Computed values

[ωB97X-D3(BJ)] gas-phase reaction Al(C2H5)3 + CH3CH2OH → Al(CH3CH2O)(C2H5)2 + C2H6: Al-O distance (new bond in the first product) = 1.70 Å, Al-O Mayer bond order (new bond in the first product) = 1.14, Hirshfeld charge on the Al in the first product = 0.60 e, H-C distance (new bond in the second product) = 1.10 Å, H-C Mayer bond order (new bond in the second product) = 0.98
[RPBE on rescaled r2SCAN geometries] Pd2Al3 (P-3m1), free-standing 1.9 nm thick (10-10) film, 16 atomic layers, both faces Al-terminated (remark: this method missed its lab check on elements' work functions): work function = 3.93 eV
[PW6B95-D3(BJ)//ωB97X-D3(BJ)] encounter complex in the gas-phase protolytic reaction of HfF4 with PH3 yielding Hf(PH2)F3 and HF, singlet (remark: not checked against measurements): enthalpy at 298 K relative to the separated reactants = -39.5 kJ/mol
[HSE06 hybrid DFT] hexagonal gallium nitride, B_Ga–Sc_Ga center, charge +1, spin 1/2, about Cs symmetry, nucleus: Ga with 4 N at 1.92 to 2.03 Å, 5.22 Å from the atom with the most spin, mean of 2 alike: quadrupole coupling eQVzz/h of ⁶⁹Ga = 21.3 MHz, field-gradient asymmetry η = 0.23, net spin on the atom (in its Voronoi cell) = 0.000 electrons, net p spin on the atom (in its PAW sphere) = 0.001 electrons, net d spin on the atom (in its PAW sphere) = 0.001 electrons
[HSE06 on r2SCAN geometries] interstitial Y atom in fluorinated silicate glass (SiOF) containing 7% F, charge +1, mean over cells (remark: not checked against measurements; the glass is a bond-switching model; charge or spin leaves the guest in some cells; a lower path may be missing; an electronic state is unsure): barrier to migrate 10 Å from its lowest site = 2.95 eV
[r2SCAN+rVV10] NH2/H-terminated Si(100)-(2×1) (one of each per dimer, all NH2 on the same side of the dimer row), band of the C-H stretch of CH2 bonded to C and N (the lower in wavenumber of 2 such; 3 modes per cell) at the reacting site after the step N-H* + Hf(NEtMe)4 → N-Hf(NEtMe)3* + HNEtMe, 1.2 nm² cell (remark: not checked against measurements; the product may have lower forms): infrared intensity (per cell, field normal to the surface) = 49 km/mol
[r2SCAN on HSE06 geometries] rutile germania (P42/mnm), Al_Ge–Al_Ge center, charge -1, spin 1/2, about Cs symmetry, nucleus: Ge with 6 O at 1.84 to 1.97 Å, 1.97 Å from the atom with the most spin (remark: the isotropic part lacks core polarization): isotropic ⁷³Ge hyperfine coupling a = 8.71 MHz, axial ⁷³Ge hyperfine coupling b (A∥ = a + 2b) = 0.29 MHz
[r2SCAN+rVV10] molybdenum (211) surface, bare before adsorption, with 12.4 × 10¹⁴ Br atoms/cm² adsorbed, 0.97 nm² cell (remark: a rebuilt layer, which a real surface needn't reach; r2SCAN+rVV10's magnetism here may be an artefact): mean Bader charge before the modification (lifted surface Mo bonded to 6 Br of the added atoms) = -0.16 e, mean Bader charge after the modification (lifted surface Mo bonded to 6 Br of the added atoms) = 1.49 e
[B3LYP-D4/C-PCM] reaction intermediate for oxidation of the Si-Si bond in Si(SiH3)(OH)2-SiH3 (silicon cluster) by aqueous HO2⁻, no further explicit waters, etchant at 1 mol/L, multistep oxidation; at this point: adduct: Si-Si distance (bond to the leaving group) = 2.385 Å
[rev-vdW-DF2] SiCl4 on Ni/Si-terminated NiSi(111) + 1.3 iPr-amd/nm² precoverage, 1.54 nm² cell, iPr-amd: N,N'-diisopropylacetamidinate (remark: this method missed its lab check on clean surfaces): adsorption energy (negative if bound) = -0.47 eV
[r2SCAN meta-GGA] Ag atom dissolved interstitially in amorphous LaAlO3, charge +1, mean over cells (remark: a learned potential made the glass): Bader charge of Ag (at the start of migration) = 0.55 e, net spin moment (at the start of migration) = 0.0 μB, distance from Ag to its nearest atom (at the start of migration) = 2.24 Å, strain energy of the glass (at the start of migration) = 0.72 eV
[r2SCAN ΔSCF] a-In-Ga-O (cation ratio In:Ga = 3:1), O atom (neighbours In at 2.06 Å (which has 6 O), In at 2.11 Å (6 O), In at 2.20 Å (6 O), In at 2.27 Å (5 O)), defect-free, quenched sample 5 (remark: not checked against measurements; a learned potential made the glass): core-level O 1s binding-energy shift (relative to its element's mean in the defect-free film) = 0.22 eV
[DFT-LDA] polar orthorhombic Hf0.5Zr0.5O2 (space group 29) with a cation-site Ce fraction of 12.5%, clamped to the polar phase's (001) plane at +2% biaxial strain, in its own lowest orientation, one quasi-random Hf14Zr14Ce4O64 cell (remark: not checked against measurements): energy relative to the polar Pca21 film = -11.5 meV per formula unit
[r2SCAN+rVV10] metal-ferroelectric-metal stack of (001)-oriented P4mm BaTiO3 and Pt(001) electrodes at zero bias, 17 cation planes thick, ending in BaO, fcc Pt strained to fit the film, abrupt single-domain model, with Pb in place of all the outermost cations at its top interface, polarized toward the top interface, planes counted from the interface that the polarization points away from (remark: not checked against measurements): mean cation Bader charge in cation plane 13 = 1.56 e, mean cation Bader charge in cation plane 14 = 2.29 e, mean cation Bader charge in cation plane 15 = 1.56 e, mean cation Bader charge in cation plane 16 = 2.28 e, mean cation Bader charge in cation plane 17 = 1.28 e
[r2SCAN molecular dynamics] Cl-covered Cu(111) (9.1 Cl nm⁻², added to the bare surface), one impact of a neutral 15 eV Ar atom, incident along the normal, aimed at a point 0.1 Å from the highest Cu atom, on a line that passes 1.83 Å from Cl 1.6 Å above the top and 1.97 Å from Cl 1.6 Å above the top, slab at 0 K, depths below the host's highest atom, negative above it (remark: one trajectory, not a mean): kinetic energy of the slab (at 79.5 fs) = 8.77 eV, kinetic energy of the slab (at 119.7 fs) = 8.08 eV, kinetic energy of the slab (at 159.9 fs) = 6.26 eV, kinetic energy of the slab (at 200.1 fs) = 5.94 eV, kinetic energy of the slab (at 240.3 fs) = 6.40 eV, kinetic energy of the slab (at 280.5 fs) = 4.98 eV
[rev-vdW-DF2] Rh(C2H4)(acac)* → Rh(C2H4)* + acac* on Rh(100), acac: acetylacetonate (remark: this method puts whole depositions too far uphill): reaction energy (each species adsorbed separately) = 0.17 eV
[r2SCAN meta-GGA] zinc blende gallium arsenide (F-43m), Ca_Ga defect, in its lowest form at each charge: relaxation volume (charge -1, Fermi level at the valence band top) = 21.3 Å³, relaxation volume (charge -1, Fermi level at the conduction band bottom) = 3.6 Å³, slope of the formation energy with tensile biaxial strain in the (001) plane (charge -1, Fermi level at the valence band top) = -110 meV/%, slope of the formation energy with tensile strain under uniaxial stress along [110] (charge -1, Fermi level at the valence band top) = -54 meV/%
[HSE06 hybrid DFT] ZrO2:La,W (12.5 and 6.25 cat%, respectively) in the monoclinic P21/c phase, stress-free, one quasi-random Zr26La4W2O64 cell (remark: not checked against measurements; the monoclinic phase is strongly distorted): theoretical band gap (counting any defect levels) = 4.38 eV
[PBEsol on r2SCAN geometries] isolated Sn atom dissolved interstitially in an amorphous Si-rich SiN:H dielectric (H atomic fraction 13%), Fermi level at mid-gap (remark: not checked against measurements; the glass is a bond-switching model; no lower charge was tried): most stable charge state = 0.00 e
[rev-vdW-DF2] CH3CHOH adsorbed on the Ir(111) surface with 3.1 preadsorbed acetylacetonate ligands per nm², 1.61 nm² cell, acac: acetylacetonate (remark: the layer rearranges into a higher form than its reference, and a lower one may exist; the layer has a lower arrangement that the search missed; the search may have missed a lower arrangement of the layer): shortest bond from adsorbate C to surface Ir = 2.14 Å, shortest bond from adsorbate O to surface Ir = 2.12 Å, longest C-H bond length within the adsorbate = 1.11 Å, C-C bond length within the adsorbate = 1.52 Å, C-O bond length within the adsorbate = 1.47 Å, O-H bond length within the adsorbate = 1.05 Å
[transition-state theory on r2SCAN+rVV10] amorphous GeS2, reaction S-S + HBr → S-Br + H-S of one molecule with one S-S bond, at one 2.06 Å bond picked as typical, with the attacked S bonded to 1 S and 1 Ge, and the leaving S to 1 S and 1 Ge at an angle of 94° to the bond (remark: not checked against measurements; a learned potential made the glass; no tunnelling or back reaction): log10 of the prefactor in s⁻¹ (including the zero-point term, 900 °C) = 11.9
[CCSD(T)//ωB97X-D3(BJ)] gas-phase reaction SiHClF2 + HF → SiHF3 + HCl (remark: the same calculation in ωB97M-V missed its lab check on activation energies): activation enthalpy at 298 K (from separated reactants, singlet path) = 107.1 kJ/mol
[HSE06 hybrid DFT] Si3N4 on the polar planes of GaN, Si atom (bonded to 1 H at 1.48 Å and 4 N at 1.79 to 2.08 Å; bonded to the added H; 1.3 Å into the amorphous Si3N4 from the interface at the N face (000-1) of GaN) at interstitial H (charge -1; 1.0 Å into the amorphous Si3N4 from the interface at the N face (000-1) of GaN) in a stack (remark: one small model of the interface): intrinsic-atomic-orbital (IAO) charge of Si (ground state) = 1.22 e
[HSE06 hybrid DFT] a Si dangling bond (backed by two Si and one O) with added CH3 near the interface of SiO2 on Si0.75Ge0.25(001) strained to Si, 0.8 Å into the Si0.75Ge0.25 from interface 2 (remark: one site in one model; the site was built around H, so may be tight; a lower structure may be missing; its depth differs with its charge; not checked against measurements): passivation reaction energy (negative if exothermic) exchanging atoms with graphite and H2 molecules (Fermi level at mid-gap of Si0.75Ge0.25) = -0.64 eV, passivation reaction energy (negative if exothermic) from CH4, releasing 1/2 H2 (Fermi level at mid-gap of Si0.75Ge0.25) = 0.73 eV
[r2SCAN meta-GGA] extra Y atom in H-free amorphous silicon oxycarbide with 9% C, charge +1, mean over cells (remark: the glass is a bond-switching model): Bader charge of Y (at the start of migration) = 2.23 e, net spin moment (at the start of migration) = 0.0 μB, distance from Y to its nearest atom (at the start of migration) = 2.12 Å, strain energy of the glass (at the start of migration) = 7.39 eV
[DD-RSH-CAM] monoclinic BiSbTe3 (P2/m, #10), aluminum on the bismuth site, alloy with an ordered atomic arrangement: distance from the Al atom to its nearest neighbour, Te (charge 0) = 2.79 Å, displacement of the Al atom from the lattice site (charge 0) = 0.21 Å
[r2SCAN molecular dynamics] clean m-ZrO2(-111), one impact of a neutral 25 eV Ar atom, incident along the normal, aimed at a point 0.1 Å from the highest Zr atom, on a line that passes 1.71 Å from O at the top and 0.10 Å from Zr 0.9 Å below the top, slab at 0 K (remark: not checked against measurements; one trajectory, not a mean): number of the slab's bonds left broken (between the atoms that remain, after relaxing) = 0.00
[DD-r2SCAN] α-aluminum oxide, Mo_Al defect, net spin 3 μB at charge 0 and 2 μB at charge -1 (remark: the carrier changes its orbital on the way; from an extrapolated curve; such barriers missed their lab check, and real ones can be far lower): classical capture barrier from the configuration-coordinate curves (electron capture at charge 0) = 0.27 eV
[r2SCAN meta-GGA] an extra Co atom in amorphous Sc2O3, charge +2, Fermi level at mid-gap, mean over cells' lowest sites (remark: not checked against measurements; a learned potential made the glass): solution energy (against bulk Co) = 0.81 eV, solution energy (against a free Co atom) = -3.81 eV
[PBE0-D3(BJ)/SMD//B3LYP-D4] wet-etch step in which aqueous HF2⁻ breaks the Ge-O bond of the GeO2 cluster model Ge(OH)F2-OGe(OH)3, 3 further explicit waters, etchant at 1 mol/L, associative path (remark: this method missed its lab check): Gibbs energy of the fourth transition state relative to the separated reactants (Ge-F forms and H transfer, 25 °C) = -8.0 kJ/mol, Gibbs energy of the fourth intermediate relative to the separated reactants (adduct, 25 °C) = -42.9 kJ/mol, Gibbs energy of the fifth transition state relative to the separated reactants (H transfer, 25 °C) = -31.6 kJ/mol, Gibbs energy of the fifth intermediate relative to the separated reactants (adduct, 25 °C) = -38.3 kJ/mol, Gibbs energy of the sixth transition state relative to the separated reactants (Ge-O breaks, 25 °C) = -20.4 kJ/mol
[HSE06 at r2SCAN's lattice] zinc blende gallium antimonide (F-43m), H_i defect, charge +1, C3v symmetry, local vibrational mode: the highest of 2, mainly a stretch of Sb-H (remark: rough, as the stretch pulls hard on its neighbours): harmonic wavenumber (64-site cell, one k-point) = 1803 cm-1
[ωB97M-V//r2SCAN+rVV10] hydroxylated monoclinic HfO2(-111) surface with terminal and bridging OH densities of 2.3 and 2.3 nm⁻², respectively, reaction O-SiH2(NEt2)* + H2O → O-SiH2(OH)* + HNEt2 (co-reactant's ligand exchange; following O-H* + SiH2(NEt2)2 → O-SiH2(NEt2)* + HNEt2; the grafted Si is bonded to one O of the surface), 1.31 nm² cell (remark: r2SCAN+rVV10 missed its lab check on barriers; a higher saddle may lie on the way; the barrier may be largely the molecule's release from another site): activation barrier (from the adsorbed state) = 0.80 eV, transition-state energy (relative to the separated reactants) = -0.48 eV, reverse barrier (from an intermediate) = 0.43 eV, overall barrier (largest rise from any state to a later one, desorption included) = 0.90 eV